Calculated properties

HfO₄Si (space group No. 141), Sn_Hf, net spin moment: 0 μB for charge 0, 1 μB for charge -1; HISS (remark: one charge is never the lowest (negative U); such values missed their lab check); vertical emission energy for radiative capture of an electron by the defect in charge state 0 0.63 eV; vertical photoionisation energy for electron release from charge state -1 3.76 eV; Eem for hole capture at q = -1 (vertical, if radiative) 4.45 eV; E_opt (vertical), hole photoionization to the valence band from charge 0 7.57 eV
HCO adsorbed on Ru(10-15) precovered with 1.8 (Cp) per nm², 1.69 nm² cell; rev-vdW-DF2; d_min(C–Ru), adsorbate C to surface Ru 2.09 Å; d_min(H–Ru), adsorbate H to surface Ru 1.84 Å; d_min(O–Ru), adsorbate O to surface Ru 2.15 Å; C-H bond length of the adsorbed species 1.22 Å; C-O bond length of the adsorbed species 1.36 Å
monoclinic ZrO2 (space group P21/c), C on O's site, on the O site with 4 Zr neighbours at a mean 2.21 Å, net spin 1 μB at charge -1 and 0 μB at charge -2; r2SCAN (remark: one charge is never the lowest (negative U); such barriers missed their lab check, and real ones can be far lower); classical thermal barrier for electron capture from the 1D configuration-coordinate model, starting charge state -1 0.42 eV; Marcus barrier height for electron trapping at the defect with charge -1 0.41 eV
amorphous Ga-Zn mixed oxide with a molar Ga-to-Zn ratio of 2:1, O atom (bonded to 1 Ga and 2 Zn; 3.38 Å from the defect) at an O vacancy holding one H (charge +1; as H on metal; the missing O was bonded to 3 Ga; nearest metals Ga at 1.7 Å, Ga at 2.1 Å, Ga at 3.0 Å, Ga at 3.0 Å and Zn at 3.1 Å); LAK on r²SCAN geometries (remark: such values missed their lab check; a learned potential made the glass); ¹⁷O quadrupole coupling C_Q (eQV_zz/h) 5.08 MHz